Simulation summary

Compound & Symmetry & Case & Theory & Remark & Result \\
\hline
Cs$_{2}$AgSbBr$_{6}$ double perovskite & - & -3% biaxial strain parallel to (001), zero out-of-plane strain & r2SCAN & - & mean NN distance 2.952 angstrom; min. Ag–1NN distance 2.699 angstrom; maximum first-shell Ag–neighbour separation r$_{max}$ 2.830 angstrom \\
ordered W$_{0.5}$Mo$_{0.5}$N & P$\bar{6}$m2, hexagonal & shear strain of +3.6% between the [11$\bar{2}$0] and [0001] directions & PBE & - & mean NN distance 2.147 angstrom; min. W–1NN distance 2.144 angstrom; maximum first-shell W–neighbour separation r$_{max}$ 2.236 angstrom \\
PdPtNi$_{2}$O$_{4}$ & C2/m, monoclinic & +2.4% biaxial strain parallel to (100), zero out-of-plane strain & LDA & - & mean NN distance 1.939 angstrom; min. Pd–1NN distance 1.984 angstrom; maximum first-shell Pd–neighbour separation r$_{max}$ 1.984 angstrom \\
CaTiB$_{4}$C$_{4}$ & P4/m, tetragonal & -3% biaxial strain parallel to (001), zero out-of-plane strain & PBEsol & - & mean NN distance 1.669 angstrom; min. C–1NN distance 1.458 angstrom; maximum first-shell C–neighbour separation r$_{max}$ 1.570 angstrom \\
Na2HfMoO6 & R3 & +1.5% uniaxial strain along [1-100], other dimensions held & PBEsol & - & mean NN distance 2.028 angstrom; min. Na–1NN distance 2.424 angstrom; maximum first-shell Na–neighbour separation r$_{max}$ 2.459 angstrom \\
Pb$_{3}$SnS$_{4}$ & P4/mmm, tetragonal & keeping the Pb$_{3}$SnSe$_{4}$ lattice & PBE & - & mean NN distance 3.057 angstrom; average of the 6 shortest interatomic distances from the S site 3.089 angstrom \\
SnGeSb4S8 & - & sheet & PBEsol & - & mean NN distance 2.661 angstrom; out-of-plane distance between the outermost atoms 9.671 angstrom; lattice parameter a 3.866 angstrom; unit-cell edge length b 6.741 angstrom; average distance from the S site to its first coordination shell 2.762 angstrom \\
NiAs2O6 & P-31m & +2% biaxial strain in the (0001) plane, other dimensions held & PBE & - & mean NN distance 1.917 angstrom; min. O–1NN distance 1.886 angstrom; maximum first-shell O–neighbour separation r$_{max}$ 1.886 angstrom \\
ordered CoNiGe$_{0.5}$Si$_{0.5}$ & P$\bar{6}$m2, hexagonal & keeping the Pd$_{2}$Ni$_{2}$GeSi lattice & PBE & - & mean NN distance 2.437 angstrom; average of the 14 shortest interatomic distances from the Co site 2.731 angstrom \\
PbSe & Fm$\bar{3}$m, cubic & keeping the PbS lattice & LDA & - & mean NN distance 2.923 angstrom; average of the 6 shortest interatomic distances from the Se site 2.923 angstrom \\
wurtzite InP & - & shear strain of +6.75% between the [11$\bar{2}$0] and [1$\bar{1}$00] directions & PBE & - & mean NN distance 2.561 angstrom; min. P–1NN distance 2.561 angstrom; maximum first-shell P–neighbour separation r$_{max}$ 2.600 angstrom \\
Zr$_{6}$CN$_{3}$ & R3, rhombohedral & -4.5% biaxial strain parallel to (0001), zero out-of-plane strain & r2SCAN & - & mean NN distance 2.209 angstrom; min. Zr–1NN distance 2.204 angstrom; maximum first-shell Zr–neighbour separation r$_{max}$ 2.264 angstrom \\
berlinite (AlPO4) & P3121 & -2.4% biaxial strain in the (11-20) plane & r2SCAN & doubtful & mean NN distance 1.558 angstrom; ε$_{zz}$ (z normal to the (11$\bar{2}$0) plane) 1.077 % \\
Cu$_{2}$ScAlO$_{4}$ & C2/m, monoclinic & keeping the Cu$_{2}$InAlO$_{4}$ lattice & PBE & - & mean NN distance 1.925 angstrom; average of the 6 shortest interatomic distances from the Sc site 2.144 angstrom \\
ordered ScGa$_{0.5}$Al$_{0.5}$O$_{3}$ & R3, rhombohedral & shear strain of +2.25% between the [0001] and [1$\bar{1}$00] directions & PBEsol & - & mean NN distance 1.942 angstrom; min. Ga–1NN distance 1.942 angstrom; maximum first-shell Ga–neighbour separation r$_{max}$ 2.108 angstrom \\
AlCN2 & P63/mmc & on the lattice of InCN2 & PBEsol & - & mean NN distance 1.550 angstrom; average of the 6 shortest interatomic distances from the Al site 2.424 angstrom \\
MnSnBi & Fmmm, orthorhombic & -2.25% biaxial strain parallel to (010), zero out-of-plane strain & PBE & - & mean NN distance 2.862 angstrom; min. Mn–1NN distance 2.746 angstrom; maximum first-shell Mn–neighbour separation r$_{max}$ 2.928 angstrom \\
TiSSe & - & sheet & PBEsol & - & mean NN distance 2.436 angstrom; out-of-plane distance between the outermost atoms 3.156 angstrom; lattice parameter a 3.406 angstrom; unit-cell edge length b 5.915 angstrom; average of the 6 shortest interatomic distances from the Ti site 2.470 angstrom \\
HfZrSi2 & P21/m & +1% biaxial strain in the (001) plane, other dimensions held & PBE & - & mean NN distance 2.622 angstrom; min. Zr–1NN distance 2.742 angstrom; maximum first-shell Zr–neighbour separation r$_{max}$ 2.924 angstrom \\
SnZrS$_{2}$Se$_{2}$ & - & 2D sheet, keeping the SnPtS$_{2}$Se$_{2}$ lattice & r2SCAN & - & mean NN distance 2.609 angstrom; out-of-plane distance between the outermost atoms 3.294 angstrom; average of the 6 shortest interatomic distances from the Zr site 2.649 angstrom \\
Al$_{4}$N$_{3}$P & Pm, monoclinic & +1.5% biaxial strain parallel to (001), zero out-of-plane strain & PBE & - & mean NN distance 1.977 angstrom; min. N–1NN distance 1.882 angstrom; maximum first-shell N–neighbour separation r$_{max}$ 2.043 angstrom \\
C14 Laves phase ThMn$_{2}$ & P6$_{3}$/mmc, hexagonal & shear strain of +3% between the [0001] and [1$\bar{1}$00] directions & r2SCAN & - & mean NN distance 2.875 angstrom; min. Mn–1NN distance 2.685 angstrom; maximum first-shell Mn–neighbour separation r$_{max}$ 3.344 angstrom \\
LaAl2 & Fd-3m & on the lattice of ScAl2 & PBEsol & - & mean NN distance 2.814 angstrom; average of the 16 shortest interatomic distances from the La site 3.155 angstrom \\
Ge$_{2}$BiSbS$_{5}$ & R3m, rhombohedral & uniaxial strain ∥ [1$\bar{1}$00]: +4.5%, transverse dimensions constant & rev-vdW-DF2 & - & mean NN distance 2.644 angstrom; min. Bi–1NN distance 2.710 angstrom; maximum first-shell Bi–neighbour separation r$_{max}$ 3.028 angstrom \\
Ni$_{2}$MgGe & Fm$\bar{3}$m, cubic & keeping the Ni$_{2}$MgSn lattice & PBEsol & - & mean NN distance 2.638 angstrom; average of the 8 shortest interatomic distances from the Ge site 2.638 angstrom \\
EuPd2Sn2 & P4/nmm & +1.5% biaxial strain in the (100) plane, other dimensions held & PBEsol & - & mean NN distance 2.816 angstrom; min. Eu–1NN distance 3.479 angstrom; maximum first-shell Eu–neighbour separation r$_{max}$ 3.612 angstrom \\
Zn2GaAl3O8 & Cm & -3% uniaxial strain along [001], other dimensions held & PBE & - & mean NN distance 1.897 angstrom; min. Ga–1NN distance 1.807 angstrom; maximum first-shell Ga–neighbour separation r$_{max}$ 2.085 angstrom \\
Al4TeSe2S & P3m1 & +2.25% shear strain between [1-100] and [11-20] & PBE+D3(BJ) & - & mean NN distance 2.465 angstrom; min. S–1NN distance 2.368 angstrom; maximum first-shell S–neighbour separation r$_{max}$ 2.389 angstrom \\
ordered In$_{0.5}$Al$_{0.5}$Sb & R3m, rhombohedral & shear strain of +2.25% between the [1$\bar{1}$00] and [0001] directions & PBE & - & mean NN distance 2.738 angstrom; min. Al–1NN distance 2.692 angstrom; maximum first-shell Al–neighbour separation r$_{max}$ 2.760 angstrom \\
Ga$_{2}$AlP$_{3}$ & P3m1, trigonal & keeping the Ga$_{2}$AlAs$_{3}$ lattice & PBE & - & mean NN distance 2.484 angstrom; average of the 4 shortest interatomic distances from the P site 2.487 angstrom \\
Hg$_{3}$AsSe$_{4}$I & - & 2D sheet, isotropic in-plane strain of +0.5% & PBEsol & - & mean NN distance 2.555 angstrom; out-of-plane distance between the outermost atoms 3.505 angstrom; min. I–1NN distance 3.052 angstrom; maximum first-shell I–neighbour separation r$_{max}$ 3.052 angstrom \\
Nb2AsP & Cm & +2% uniaxial strain along [100], other dimensions held & PBE & - & mean NN distance 2.574 angstrom; min. Nb–1NN distance 2.543 angstrom; maximum first-shell Nb–neighbour separation r$_{max}$ 2.665 angstrom \\